First-principles data

DFT (r2SCAN) run on PdAuO₂ (C2/m) finished: shear modulus = 34.1 GPa, Young's modulus E = 93.8 GPa, Poisson ratio (ν) = 0.38, crystallographic density D_x = 10 g cm⁻³, hydrostatic bulk modulus = 116 GPa, universal elastic anisotropy index = 1.9
DFT (r2SCAN) run on Sr2Pt2Ga (Immm) finished: shortest Pt–Ga bond length = 2.58 Å, shortest Sr–Pt bond length = 3.19 Å